{"compound": "ScPSe₂S₂", "space_group": "P1̄, no. 2", "system": "T = 300 K", "method": "r2SCAN+rVV10", "intragranular κ_lat along the a axis (grain size 100 nm) [W/mK]": 2.5, "κL along b in a single 100 nm grain [W/mK]": 1.8, "single-grain lattice thermal conductivity κl (c axis, 100 nm grain) [W/mK]": 0.57}
{"compound": "InGaAlSb₃", "space_group": "Imm2, no. 44", "system": "T = 600 K", "method": "r2SCAN+rVV10", "intragranular κ_lat along the a axis (grain size 100 nm) [W/mK]": 3.7, "κL along b in a single 100 nm grain [W/mK]": 3.8, "single-grain lattice thermal conductivity κl (c axis, 100 nm grain) [W/mK]": 1.9}
{"compound": "GaCrO₃", "space_group": "C2/c, no. 15", "system": "T = 300 K", "method": "r2SCAN+U", "intragranular κ_lat along the a axis (grain size 100 nm) [W/mK]": 8.3, "κL along b in a single 100 nm grain [W/mK]": 11, "single-grain lattice thermal conductivity κl (c axis, 100 nm grain) [W/mK]": 16}
{"compound": "alpha-manganese orthogermanate", "system": "T = 300 K", "method": "r2SCAN+U", "intragranular κ_lat along the a axis (grain size 100 nm) [W/mK]": 1.8, "κL along b in a single 100 nm grain [W/mK]": 3.5, "single-grain lattice thermal conductivity κl (c axis, 100 nm grain) [W/mK]": 3.2}
{"compound": "BaMgB2O5", "space_group": "P21/c", "system": "at 600 K", "method": "r²SCAN", "intragranular κ_lat along the a axis (grain size 100 nm) [W/mK]": 0.71, "κL along b in a single 100 nm grain [W/mK]": 1.4, "single-grain lattice thermal conductivity κl (c axis, 100 nm grain) [W/mK]": 1.2}
{"compound": "Rb2PdF6", "space_group": "P63mc", "system": "at 300 K", "method": "r²SCAN", "intragranular κ_lat along the a axis (grain size 100 nm) [W/mK]": 0.72, "κL along b in a single 100 nm grain [W/mK]": 0.72, "single-grain lattice thermal conductivity κl (c axis, 100 nm grain) [W/mK]": 0.58}
{"compound": "CaPO₃", "space_group": "P2₁/c, no. 14", "system": "T = 300 K", "method": "r²SCAN", "intragranular κ_lat along the a axis (grain size 100 nm) [W/mK]": 4.1, "κL along b in a single 100 nm grain [W/mK]": 1.9, "single-grain lattice thermal conductivity κl (c axis, 100 nm grain) [W/mK]": 3.1}
{"compound": "Zr₂S", "space_group": "Pnnm, no. 58", "system": "T = 600 K", "method": "r²SCAN", "remark": "metallic, and in good metals electrons carry most of the heat; by PBEsol, their part is 6.1 W/(m K) at 300 K; the lattice part leaves out scattering by electrons, so may be too high", "intragranular κ_lat along the a axis (grain size 100 nm) [W/mK]": 2.1, "κL along b in a single 100 nm grain [W/mK]": 1.9, "single-grain lattice thermal conductivity κl (c axis, 100 nm grain) [W/mK]": 4.5}
{"compound": "Ba₃ZnSb₂O₉", "space_group": "P3̄m1, no. 164", "system": "T = 300 K", "method": "r²SCAN", "intragranular κ_lat along the a axis (grain size 100 nm) [W/mK]": 3.0, "κL along b in a single 100 nm grain [W/mK]": 3.0, "single-grain lattice thermal conductivity κl (c axis, 100 nm grain) [W/mK]": 2.5}
{"compound": "AgMgP₂O₇", "space_group": "C2, no. 5", "system": "T = 600 K", "method": "r²SCAN", "intragranular κ_lat along the a axis (grain size 100 nm) [W/mK]": 1.4, "κL along b in a single 100 nm grain [W/mK]": 1.5, "single-grain lattice thermal conductivity κl (c axis, 100 nm grain) [W/mK]": 1.8}
{"compound": "RbNdTe₄", "space_group": "P4/nbm, no. 125", "system": "T = 300 K", "method": "r2SCAN+rVV10", "intragranular κ_lat along the a axis (grain size 100 nm) [W/mK]": 1.2, "κL along b in a single 100 nm grain [W/mK]": 1.2, "single-grain lattice thermal conductivity κl (c axis, 100 nm grain) [W/mK]": 0.46}
{"compound": "LaCrIrO₆", "space_group": "P3̄1c, no. 163", "system": "T = 600 K", "method": "r2SCAN+U", "intragranular κ_lat along the a axis (grain size 100 nm) [W/mK]": 2.2, "κL along b in a single 100 nm grain [W/mK]": 2.2, "single-grain lattice thermal conductivity κl (c axis, 100 nm grain) [W/mK]": 1.8}
{"compound": "K₂NaAlAs₂", "space_group": "Ibam, no. 72", "system": "T = 300 K", "method": "r2SCAN+rVV10", "intragranular κ_lat along the a axis (grain size 100 nm) [W/mK]": 1.7, "κL along b in a single 100 nm grain [W/mK]": 1.0, "single-grain lattice thermal conductivity κl (c axis, 100 nm grain) [W/mK]": 2.8}
{"compound": "V2Si2O7", "space_group": "P-1", "system": "at 300 K", "method": "r2SCAN+U", "intragranular κ_lat along the a axis (grain size 100 nm) [W/mK]": 5.2, "κL along b in a single 100 nm grain [W/mK]": 5.2, "single-grain lattice thermal conductivity κl (c axis, 100 nm grain) [W/mK]": 4.9}
{"compound": "CuMg₃₀AlO₃₂", "space_group": "P4/mmm, no. 123", "system": "T = 300 K", "method": "r²SCAN", "intragranular κ_lat along the a axis (grain size 100 nm) [W/mK]": 11, "κL along b in a single 100 nm grain [W/mK]": 11, "single-grain lattice thermal conductivity κl (c axis, 100 nm grain) [W/mK]": 10}
{"compound": "La₃MgAlSe₇", "space_group": "P6₃, no. 173", "system": "T = 600 K", "method": "r2SCAN+rVV10", "intragranular κ_lat along the a axis (grain size 100 nm) [W/mK]": 0.60, "κL along b in a single 100 nm grain [W/mK]": 0.60, "single-grain lattice thermal conductivity κl (c axis, 100 nm grain) [W/mK]": 0.90}
{"compound": "MgZrN₂", "space_group": "Pnma, no. 62", "system": "T = 300 K", "method": "r²SCAN", "intragranular κ_lat along the a axis (grain size 100 nm) [W/mK]": 8.0, "κL along b in a single 100 nm grain [W/mK]": 16, "single-grain lattice thermal conductivity κl (c axis, 100 nm grain) [W/mK]": 6.1}
{"compound": "Gd2W2O9", "space_group": "P-1", "system": "at 300 K", "method": "r²SCAN", "intragranular κ_lat along the a axis (grain size 100 nm) [W/mK]": 2.1, "κL along b in a single 100 nm grain [W/mK]": 1.9, "single-grain lattice thermal conductivity κl (c axis, 100 nm grain) [W/mK]": 1.8}
{"compound": "LiNbO3-type FeScO₃", "space_group": "R3c, no. 161", "system": "T = 600 K", "method": "r2SCAN+U", "intragranular κ_lat along the a axis (grain size 100 nm) [W/mK]": 4.6, "κL along b in a single 100 nm grain [W/mK]": 4.6, "single-grain lattice thermal conductivity κl (c axis, 100 nm grain) [W/mK]": 4.4}
{"compound": "MgGa₂SiN₄", "space_group": "I4̄2m, no. 121", "system": "T = 600 K", "method": "r²SCAN", "intragranular κ_lat along the a axis (grain size 100 nm) [W/mK]": 18, "κL along b in a single 100 nm grain [W/mK]": 18, "single-grain lattice thermal conductivity κl (c axis, 100 nm grain) [W/mK]": 15}
{"compound": "MgBe₂As₂", "space_group": "P3̄m1, no. 164", "system": "T = 300 K", "method": "r²SCAN", "intragranular κ_lat along the a axis (grain size 100 nm) [W/mK]": 9.8, "κL along b in a single 100 nm grain [W/mK]": 9.8, "single-grain lattice thermal conductivity κl (c axis, 100 nm grain) [W/mK]": 5.9}
{"compound": "σ-Nb₂Al", "system": "T = 600 K", "method": "r²SCAN", "remark": "metallic, and in good metals electrons carry most of the heat; the lattice part leaves out scattering by electrons, so may be too high", "intragranular κ_lat along the a axis (grain size 100 nm) [W/mK]": 4.5, "κL along b in a single 100 nm grain [W/mK]": 4.5, "single-grain lattice thermal conductivity κl (c axis, 100 nm grain) [W/mK]": 7.3}
{"compound": "LaAgOSe", "space_group": "P4/nmm", "system": "at 300 K", "method": "r²SCAN", "intragranular κ_lat along the a axis (grain size 100 nm) [W/mK]": 2.2, "κL along b in a single 100 nm grain [W/mK]": 2.2, "single-grain lattice thermal conductivity κl (c axis, 100 nm grain) [W/mK]": 0.45}
{"compound": "MgGeN2", "space_group": "Cm", "system": "at 600 K", "method": "r²SCAN", "intragranular κ_lat along the a axis (grain size 100 nm) [W/mK]": 14, "κL along b in a single 100 nm grain [W/mK]": 23, "single-grain lattice thermal conductivity κl (c axis, 100 nm grain) [W/mK]": 12}